With Boltzmann equation in the hybrid HSE06, we obtain for K2ZnV2O7 in P-421m (temperature: 300) a Tr(κ_ph)/3 at 300 K at the HSE06 level of 0.93 W/m·K, a κ_L along the lowest-κ direction at 300 K (HSE06, BTE) of 0.57 W/m·K, a lattice thermal conductivity anisotropy ratio κ_max/κ_min at 300 K (BTE, HSE06) of 1.96, a mean frequency-normalised phonon linewidth at 300 K from HSE06 Boltzmann transport of 5.99 % and an off-diagonal fraction κ_OD/κ_L at 300 K from phonon Boltzmann transport at the HSE06 level of 39.85 %.
With a learned potential, on a structure that the potential relaxed and DFT didn't, we obtain for AgScSe4 in P21/c a volume after relaxation with a machine-learning interatomic potential instead of DFT of 22.93 Å³ per atom, a ΔE_f with both energy and relaxation from an ML potential instead of DFT of -0.780 eV atom⁻¹ and a machine-learned force field energy above the hull of competing phases (MLFF-optimised geometry, not optimised by DFT) of 70 meV atom⁻¹.
Calculations on Ag2In2Te3Se in C2 with r²SCAN+rVV10 yield a formation energy of -0.4 eV atom⁻¹.
With DFT-r2SCAN, we obtain for BiScTeO6(10-12) in P-31c a surface formation energy of 0.8 J m⁻².
Calculations on LaSbSe(0 0 1) in P4/nmm with r²SCAN+rVV10 yield a surface formation energy of 0.7 J m⁻².
With r²SCAN, harmonic, we obtain for Ni2Ga3 in P-3m1 (element: Ni) a one-dimensional root-mean-square displacement of nickel at 298 K from r2SCAN of 0.072 angstrom.
Calculations on Cu3Ag in P4/nmm with r²SCAN, Reuss's bound at 300 K yield a r2SCAN Reuss-averaged bulk modulus at 300 K of 128.0 GPa.
With DFT-r2SCAN, we obtain for VW6O12 in R-3 (remark: without scattering by spins) a κ_ph,a (300 K, r2SCAN BTE) of 9.84 W/m·K, a κ_lat,b (300 K, BTE, r2SCAN) of 9.84 W/m·K, a lattice thermal conductivity along the c axis at 300 K (BTE, r2SCAN) of 17.22 W/m·K, an isotopically pure average lattice thermal conductivity at 300 K (r2SCAN, BTE) of 12.34 W/m·K and a phonon thermal conductivity κ_ph in the direction where it is highest, from the Boltzmann equation with r2SCAN at 300 K of 17.22 W/m·K.